Simulation summary

formula & space group & case & method & remark & result \\
\hline
Heusler Co$_{2}$MnSb & Fm$\bar{3}$m & - & LDA & doubtful & density of states within about 0.2 eV of the Fermi level 0.875 states/eV per atom; spin polarisation near the Fermi level -44.79 % \\
ordered AlTe$_{0.5}$S$_{0.5}$ & Fmmm & at a pressure of 3 GPa & SCAN & - & density of states within about 0.2 eV of the Fermi level 0.114 states/eV per atom \\
ordered Hf$_{0.25}$Zr$_{0.75}$C & Pm$\bar{3}$m & ε_[111] = -1%, uniaxial & WC & - & density of states within about 0.2 eV of the Fermi level 0.134 states/eV per atom \\
ReNiP & P$\bar{6}$2m & lattice parameters set to MnNiP values & LDA & - & density of states within about 0.2 eV of the Fermi level 0.428 states/eV per atom \\
BiVO4 & I-4m2 & at 5 GPa & vdW-DF-C09 & - & density of states within about 0.2 eV of the Fermi level 0.072 states/eV per atom \\
Heusler Ni2MnSn & Fm-3m & - & PBE & - & density of states within about 0.2 eV of the Fermi level 0.622 states/eV per atom; mean Fermi velocity 4.667 10⁵ m/s; spin polarisation near the Fermi level -28.25 %; largest spin moment on one atom 3.859 μB \\
ordered SnSi$_{1.5}$Ge$_{0.5}$C$_{2}$ & Cm & +3% equibiaxial strain in (001), other strain components zero & r2SCAN & doubtful: the k-mesh, or the interpolation on it, may be too coarse & density of states within about 0.2 eV of the Fermi level 0.078 states/eV per atom \\
AlSb & - & 2D form, +1.5% in-plane uniaxial strain perpendicular to the shortest lattice vector & LDA (VWN) & - & density of states within about 0.2 eV of the Fermi level 0.484 states/eV per atom \\
InBP$_{2}$ & P$\bar{4}$m2 & (001) plane strained biaxially by +3% & PBEsol & - & density of states within about 0.2 eV of the Fermi level 0.096 states/eV per atom; energy relative to the unstrained cell 15.25 meV/atom; mean in-plane stress, positive in tension 4.608 GPa \\
Zr$_{5}$TaC$_{4}$ & P3m1 & - & PW91 & - & density of states within about 0.2 eV of the Fermi level 0.532 states/eV per atom \\
tetragonal CrB & I4$_{1}$/amd & +4.5% [110]/[001] shear strain & vdW-DF-C09 & - & density of states within about 0.2 eV of the Fermi level 0.534 states/eV per atom \\
HfWN$_{2}$ & P$\bar{6}$m2 & (10$\bar{1}$0) plane strained biaxially by -1% & PBE & - & density of states within about 0.2 eV of the Fermi level 0.184 states/eV per atom; mean Fermi velocity 2.864 10⁵ m/s \\
NiCuZn$_{2}$ & Pmmm & (010) plane strained biaxially by -2.4% & PBE & - & density of states within about 0.2 eV of the Fermi level 0.415 states/eV per atom; mean Fermi velocity 6.436 10⁵ m/s; energy relative to the unstrained cell 2.178 meV/atom; mean in-plane stress, positive in tension -1.536 GPa \\
HfVMoSi6 & P2 & - & PBE & - & density of states within about 0.2 eV of the Fermi level 0.352 states/eV per atom \\
Ti$_{2}$CN & R$\bar{3}$m & ε_[0001] = +1.6%, uniaxial & PBEsol & - & density of states within about 0.2 eV of the Fermi level 0.331 states/eV per atom; energy relative to the unstrained cell 3.361 meV/atom; uniaxial stress, positive in tension 7.193 GPa \\
MoReTe$_{4}$ & P$\bar{6}$m2 & at a pressure of 0.5 GPa & r2SCAN & - & density of states within about 0.2 eV of the Fermi level 0.323 states/eV per atom; spin polarisation near the Fermi level 78.34 %; largest spin moment on one atom 0.861 μB \\